Calculated properties

Formula & Case & Method & Remark & Shortest bond from adsorbate O to surface Hf [Å] & Shortest hydrogen bond (O-H···O), adsorbate H to acceptor [Å] & Largest change in O-H bond length on adsorption [Å] & Largest change in C-O bond length on adsorption [Å] \\
\hline
EtCOOH adsorbed on amorphous HfO2 with 6.7 OH per nm² & coverage 0.84 per nm², intact & r2SCAN+rVV10 & one small patch, and a learned potential made the glass & 2.34 & 1.57 & 0.058 & -0.047 \\